Simulation summary

Q: What does LAK give for CdPbSeTe [P4/nmm] (at the lattice parameters of CdHgSeTe)?
A: The density of states N(E) averaged over approximately EF ± 0.2 eV is 0.156 states/eV per atom.

Task: estimate the M06-SX result for CdO [Pm-3m] (at 3 GPa).
Answer: density of states N(E) averaged over approximately EF ± 0.2 eV 0.024 states/eV per atom

Q: What does DFT (r2SCAN) give for CrNi6Sb [P4/mmm] (+0.8% uniaxial strain along [110])?
A: The density of states N(E) averaged over approximately EF ± 0.2 eV is 0.923 states/eV per atom, the spin polarization near the Fermi level is 36.09 % and the maximum local spin moment is 2.610 μB.

Q: What does optB88-vdW give for the Pt-Ni-Pb compound PtNi2Pb4 [R-3m]?
A: The density of states N(E) averaged over approximately EF ± 0.2 eV is 0.483 states/eV per atom.

Q: What does LAK give for TiNi3 [Pmmn] (at 5 GPa) (remark: doubtful: the average over energy may be far from the value at the Fermi level itself, and can even change the other way)?
A: The density of states N(E) averaged over approximately EF ± 0.2 eV is 0.439 states/eV per atom.

Q: What does DFT (LDA) give for Hf2AlO [P63/mmc]?
A: The density of states N(E) averaged over approximately EF ± 0.2 eV is 0.541 states/eV per atom.

Q: What does OFR2 give for L21 Ni2CuSn (at p = 4 GPa)?
A: The density of states N(E) averaged over approximately EF ± 0.2 eV is 0.521 states/eV per atom and the mean Fermi speed is 6.389 10⁵ m/s.

Q: What does DFT (r2SCAN) give for Ti2NbTe4 (titanium niobium telluride) [C2/m]?
A: The density of states N(E) averaged over approximately EF ± 0.2 eV is 0.541 states/eV per atom, the spin polarization near the Fermi level is 56.30 % and the maximum local spin moment is 0.909 μB.

Q: What does hybrid DFT (HSE06) give for MnCu3Te2Se2 [Cmm2]?
A: The density of states N(E) averaged over approximately EF ± 0.2 eV is 0.403 states/eV per atom, the spin polarization near the Fermi level is 55.80 % and the maximum local spin moment is 3.993 μB.

Task: estimate the AM05 result for the Hf-Nb-Pt compound Hf3Nb3Pt2 [Pmm2] (uniaxial strain ∥ [010]: -4.5%).
Answer: density of states N(E) averaged over approximately EF ± 0.2 eV 0.645 states/eV per atom

Q: What does AM05 give for Ti2TaC (titanium tantalum carbide) [P6_3/mmc] (at p = 5 GPa)?
A: The density of states N(E) averaged over approximately EF ± 0.2 eV is 0.915 states/eV per atom.

Q: What does DFT (r2SCAN) give for the Zr-Ag-Ga compound ZrAgGa [P6_3/mmc] (at the lattice parameters of ZrCuGa)?
A: The density of states N(E) averaged over approximately EF ± 0.2 eV is 0.677 states/eV per atom.

Task: estimate the WC result for Y3P2 [R-3m].
Answer: density of states N(E) averaged over approximately EF ± 0.2 eV 0.754 states/eV per atom

Task: estimate the DFT (LDA) result for the Nb-Os compound Nb8Os [I4/mmm].
Answer: density of states N(E) averaged over approximately EF ± 0.2 eV 0.982 states/eV per atom

Q: What does DFT (PBEsol) give for FePSe [Immm] (at the lattice parameters of TiPSe)?
A: The density of states N(E) averaged over approximately EF ± 0.2 eV is 0.818 states/eV per atom, the spin polarization near the Fermi level is -31.14 % and the maximum local spin moment is 1.375 μB.

Task: estimate the r2SCAN+SOC result for CTi2 [P-3m1].
Answer: density of states N(E) averaged over approximately EF ± 0.2 eV 0.709 states/eV per atom

Q: What does DFT (PBEsol) give for NaSn2As2 [R-3m]?
A: The density of states N(E) averaged over approximately EF ± 0.2 eV is 0.332 states/eV per atom.

Task: estimate the WC result for CaInZnSi2 (calcium indium zinc silicide) [I-4m2].
Answer: density of states N(E) averaged over approximately EF ± 0.2 eV 0.326 states/eV per atom

Task: estimate the TASK result for the La-Co-In-Ga compound La2Co4InGa3 [P-4m2] (uniaxial strain ∥ [001]: +0.5%).
Answer: density of states N(E) averaged over approximately EF ± 0.2 eV 0.563 states/eV per atom

Task: estimate the optB86b-vdW result for Zr5Te4 (zirconium telluride) [I4/m] (biaxially strained by -3% in the (001) plane).
Answer: density of states N(E) averaged over approximately EF ± 0.2 eV 0.585 states/eV per atom

Q: What does PBEsol+SOC give for the Mo-Mn-Ni compound MoMnNi2 [I4/mmm]?
A: The density of states N(E) averaged over approximately EF ± 0.2 eV is 0.817 states/eV per atom, the maximum local spin moment is 2.227 μB and the largest single-atom μ_orb (magnitude) is 0.017 μB.

Q: What does DFT (LDA) give for the Mo-Ni compound MoNi3 [Pmmn]?
A: The density of states N(E) averaged over approximately EF ± 0.2 eV is 0.767 states/eV per atom.

Task: estimate the AM05 result for the Zr-Nb compound ZrNb [Pmm2] (at the lattice parameters of TaNb).
Answer: density of states N(E) averaged over approximately EF ± 0.2 eV 1.567 states/eV per atom

Task: estimate the rev-vdW-DF2 result for Sn2TiTe2Se4 [C2/m] (biaxially strained by -2% in the (001) plane) (remark: doubtful: it relaxed to a cell whose proportions differ from the given one's by over 8%).
Answer: density of states N(E) averaged over approximately EF ± 0.2 eV 0.628 states/eV per atom, E_strain 3.655 meV atom⁻¹ and average in-plane stress (σxx + σyy)/2 (tensile > 0) -1.187 GPa

Q: What does WC give for CaPdP (calcium palladium phosphide) [P6_3/mmc]?
A: The density of states N(E) averaged over approximately EF ± 0.2 eV is 0.599 states/eV per atom.

Q: What does DFT (PBEsol) give for Ti3Co3GeSi2 [P-6]?
A: The density of states N(E) averaged over approximately EF ± 0.2 eV is 0.776 states/eV per atom.

Q: What does hybrid DFT (HSE06) give for SiSTe [P2/m]?
A: The density of states N(E) averaged over approximately EF ± 0.2 eV is 0.120 states/eV per atom.

Task: estimate the hybrid DFT (HSE06) result for the W-Pd-Rh compound WPd3Rh5 [Imm2].
Answer: density of states N(E) averaged over approximately EF ± 0.2 eV 0.646 states/eV per atom

Task: estimate the DFT (r2SCAN) result for BaMg2LaNi [P4/mmm].
Answer: density of states N(E) averaged over approximately EF ± 0.2 eV 0.577 states/eV per atom

Q: What does TM give for the Nb-Ag compound NbAg5 [P4/mmm]?
A: The density of states N(E) averaged over approximately EF ± 0.2 eV is 0.594 states/eV per atom.

Task: estimate the rev-vdW-DF2 result for the Ta-Pd compound Ta3Pd [Cmmm] (at p = 8 GPa).
Answer: density of states N(E) averaged over approximately EF ± 0.2 eV 0.915 states/eV per atom and mean Fermi speed 4.168 10⁵ m/s

Q: What does SOGGA give for Pt8Li [I4/mmm]?
A: The density of states N(E) averaged over approximately EF ± 0.2 eV is 0.994 states/eV per atom.